Calculated properties

Task: estimate the LDA on r²SCAN+rVV10 geometries result for a short-circuited Pt(001)/BaTiO<sub>3</sub>(001)/Pt(001) capacitor with a tetragonal P4mm film (25 cation planes, terminated by BaO, fcc Pt electrodes lattice-matched to the film by strain, abrupt single-domain supercell) (remark: the same calculation in HSE06 missed its lab check).
Answer: φ<sub>Bn</sub> at the interface where P points from the electrode into the film 0.42 eV, electron barrier Φ<sub>e</sub> at the interface with positive bound polarization charge 0.81 eV, Φ<sub>p</sub> (P pointing away from the interface) 1.36 eV and φ<sub>Bp</sub> at the interface where P points from the film into the electrode 0.98 eV

Q: What does r²SCAN+rVV10 give for a polar Pca2_1 HfO<sub>2</sub>(001) slab between the (111) faces of two palladium electrodes shorted together (8 cation monolayers, single-domain state, abrupt contacts to face-centred cubic Pd strained onto the film, P defined relative to centrosymmetric cubic fluorite) (remark: the same calculation in HSE06 missed its lab check; the electrode is strained by up to 5.3%; an electrode reconstructed)?
A: The φ<sub>Bn</sub> at the interface where P points from the electrode into the film is 2.68 eV, the electron barrier Φ<sub>e</sub> at the interface with positive bound polarization charge is 3.42 eV, the Φ<sub>p</sub> (P pointing away from the interface) is 2.33 eV and the φ<sub>Bp</sub> at the interface where P points from the film into the electrode is 1.58 eV.